First-principles data

r2SCAN+rVV10 on r2SCAN geometries predicts that brittle cleavage along a (111) sheet of S solutes occupying Cu lattice sites in copper (Fm-3m) (9.04 S atoms/nm² (1 per 2 primitive surface cells), charge-neutral supercell, cleaved between atomic layers 2.06 Å apart) (remark: not checked against measurements) has a change in work of separation per S solute atom vs. the undoped crystal, without surface relaxation of -1.31 eV, an ideal cleavage strength (rigid separation, estimated at the opening where the r2SCAN stress peaks) of 10.8 GPa and a relative shift of the maximum traction from the pure-crystal value, estimated at the opening of maximum traction in r2SCAN of -55.1 %.